hexagonal LaHg2 [P6/mmm, #191] by PBE → density of states within about 0.2 eV of the Fermi level 0.661 states/eV per atom, Drude plasma energy (mean over directions) 5.069 eV, Drude plasma energy (in the basal plane) 4.349 eV, Drude plasma energy (along c) 6.265 eV, resistivity times mean free path, ρλ (mean over directions) 12.05 10⁻¹⁶ Ω m², resistivity times mean free path, ρλ (in the basal plane) 16.76 10⁻¹⁶ Ω m²
rhombohedral Mn2Co4GaSn [R-3m, #166] by PBE → net magnetic moment 1.14 μB/atom
monoclinic sodium manganese dioxide [P2/c, #13], -2.4% equibiaxial strain in (010) by PBEsol → longest distance from Na to its first shell of neighbours 2.351 Å, strain normal to the (010) plane 1.447 %
fcc erbium by PW91 → net magnetic moment 2.56 μB/atom; vs measured: Er (P63/mmc): saturation moment per atom 9.1 μB